{"formula": "4H-SiC", "case": "Be_{Si}–As_{Si} complex, 4H polytype, charge 0, spin 1/2, on the hexagonal site of Si and the quasi-cubic site of Si, about C1 symmetry, nucleus: Be with 3 C at 1.81 to 1.84 Å, part of the defect, 2.26 Å from the atom with the most spin", "xc": "hybrid DFT (HSE06)", "A_iso(⁹Be) [MHz]": 3.01, "⁹Be dipolar HFC constant A_dip (A∥ = A_iso + 2A_dip) [MHz]": -1.56, "quadrupole interaction constant eQV_zz/h for ⁹Be [MHz]": 1.65, "nuclear quadrupole coupling asymmetry η": 0.15, "∫(ρ↑ − ρ↓) dV over the atom's Voronoi cell [electrons]": 0.059, "local s-channel spin population (PAW-sphere projection) [electrons]": -0.002}
{"formula": "beta-Ga2O3", "sg": "C2/m", "case": "Li_{i}–Be_{Ga} complex, charge +1, spin 1/2, on the Ga site with 4 O at a mean 1.84 Å, about Cs symmetry, nucleus: Be with 3 O at 1.56 to 1.58 Å and 1 Li at 2.34 Å, part of the defect, 2.74 Å from the atom with the most spin", "xc": "PBEsol on HSE06 geometries", "A_iso(⁹Be) [MHz]": 0.93, "⁹Be dipolar HFC constant A_dip (A∥ = A_iso + 2A_dip) [MHz]": -0.19, "quadrupole interaction constant eQV_zz/h for ⁹Be [MHz]": 1.93, "∫(ρ↑ − ρ↓) dV over the atom's Voronoi cell [electrons]": -0.003}